{"formula": "Q³ α-cristobalite SiO2(101) surface (4.9 SiOH nm⁻²)", "case": "gain peak (mostly the C-C stretch of CH bonded to two C and Hf) in the infrared difference spectrum (after less before, reacting groups only, field normal to the surface, 20 cm-1 line width) of the step O-H* + Hf(MeCp)2Me(OMe) → O-Hf(MeCp)2(OMe)* + CH4, 1.6 nm² supercell", "xc": "r2SCAN+rVV10", "remark": "not checked against measurements; the product may have lower forms", "IR intensity gain per cell, expressed as a single line of equal peak height [km/mol]": 2.2}
{"formula": "pristine Si(001)(2×1)", "case": "gain peak (mostly the scissor of PH2 bonded to Ge) in the infrared difference spectrum (after less before, reacting groups only, field normal to the surface, 20 cm-1 line width) of the step PH3(g) → PH2* + H* (at the two atoms of one dimer (bare Ge and bare Ge)), 2.4 nm² supercell", "xc": "r2SCAN+rVV10", "remark": "not checked against measurements; this method's intensities are noisy on Si and Ge, and weak ones by twofold or more; the product may have lower forms", "IR intensity gain per cell, expressed as a single line of equal peak height [km/mol]": 1.1}